Computed values

Task: estimate the DFT (r2SCAN) result for V$_6$PtGe (vanadium platinum germanide) (space group Pm$\bar{3}$).
Answer: abs(C$_Q$) for Ge 2.38 MHz and highest pure quadrupole resonance frequency of germanium 0.397 MHz

Task: estimate the hybrid DFT (HSE06) result for TiP$_2$O$_7$ (space group P2$_1$/c).
Answer: calculated minimum vertical gap between the valence and conduction bands 4.66 eV and calculated energy gap including spin-orbit interaction 4.62 eV

Task: estimate the DFT (r2SCAN) result for VMoSi (space group P-62m).
Answer: modulus of rigidity 109 GPa, elastic modulus (E) 283 GPa, transverse contraction ratio 0.29, density ρ 7.08 g/cm^3, inverse volume compressibility 230 GPa and universal anisotropy index (5G_V/G$_R$ + K$_V$/K$_R$ − 6) 0.14

Task: estimate the r²SCAN shifted to the HSE06 gap result for Y2CuS4 (space group P21/c).
Answer: long-wavelength refractive index 2.72, high-frequency dielectric constant ε$_∞$ 7.42, index of refraction n for 589 nm light 2.96, optical anisotropy Δn in the long-wavelength limit 0.096, Δn at 589 nm 0.111 and Abbe number (ν$_d$) 7.8

Q: What does DFT (r2SCAN) give for ordered LaMg$_{0.5}$Zn$_{1.5}$Al$_2$ (space group P$\bar{4}$m2)?
A: The enthalpy of formation is -0.42 eV atom⁻¹.

Task: estimate the DFT (r2SCAN) result for Ba$_2$TiVS$_6$ (barium titanium vanadium sulfide) (space group C2/m).
Answer: fully spin-polarised energy range at the top of the valence band 0.16 eV and opposite-spin conduction band edge above the CBM 0.13 eV

Task: estimate the r²SCAN+rVV10 result for TlCd$_3$Cl$_7$ (thallium cadmium chloride) (space group C2/m).
Answer: energy offset between the first and second valence bands 0.22 eV

Q: What does DFT (r2SCAN) give for InNbS$_2$ (indium niobium sulfide) (space group P6$_3$/mmc)?
A: The nearest-neighbour Nb–S distance is 2.47 Å and the nearest-neighbour In–S distance is 2.81 Å.

Q: What does DFT (r2SCAN) give for the Sc-Ni-Cu-Al compound Sc$_3$NiCu$_2$Al$_3$ (space group P$\bar{6}$2m)?
A: The width of the photon-energy range with hyperbolic dispersion is 0.00 eV and the mean imaginary part of the interband dielectric function from 800 to 2500 nm is 34.

Q: What does r²SCAN+rVV10 give for C$_{12}$H$_{18}$O$_2$S (space group C2)?
A: The nearest-neighbour H–O distance is 0.98 Å, the nearest-neighbour C–H distance is 1.08 Å, the smallest carbon–carbon separation d$_{min}$ is 1.39 Å and the nearest-neighbour O–S distance is 1.52 Å.

Task: estimate the DFT (r2SCAN) result for Ba2Mg4Sn3Bi (space group P-4m2).
Answer: per-atom electron population of the occupied Ba(5p) states 6.0, Ba 5p-band center vs. E$_F$ (occupied states) -14.18 eV, per-atom electron population of the occupied Sn(5s) states 1.7, Sn 5s-band center vs. E$_F$ (occupied states) -7.25 eV, per-atom electron population of the occupied Sn(5p) states 4.2 and Sn 5p-band center vs. E$_F$ (occupied states) -1.88 eV

Q: What does HSE06 + SOC give for Ag$_2$HgSnTeSe$_3$ (space group Cm)?
A: The hole effective mass along the heaviest direction is 2.5 m₀, the hole DOS mass m$_{dh}$ is 0.41 m₀ and the effective density of states in the valence band at room temperature is 6.7e+18 cm^-3.

Q: What does DFT (r2SCAN) give for the Pd-Cu-Ga compound Pd$_2$CuGa (space group Fm$\bar{3}$m) (remark: elastically unstable)?
A: The density ρ is 10.5 g/cm^3.

Q: What does r²SCAN+rVV10 give for K$_2$ZrAs$_2$S$_6$ (space group P$\bar{3}$)?
A: The m$_n$* parallel to the (001) plane is 1.2 m₀ and the c-axis electron effective mass is 7.0 m₀.

Task: estimate the DFT (r2SCAN) result for the Ca-Rh-Ga compound CaRh$_2$Ga$_9$ (space group P6/mmm).
Answer: ratio of absorption cross-section to particle volume for a small sphere suspended in water at wavelengths of 400 to 700 nm 9.6 μm²/μm³ and ratio of absorption cross-section to particle volume for a small sphere suspended in water at wavelengths of 700 to 1350 nm 2.5 μm²/μm³

Task: estimate the DFT (r2SCAN) result for the Fe-Pt-Au compound FePt$_2$Au (space group R$\bar{3}$m).
Answer: abs(m$_{spin}$) on Fe (SOC) 3.29 μB and abs(m$_{spin}$) on Pt (SOC) 0.31 μB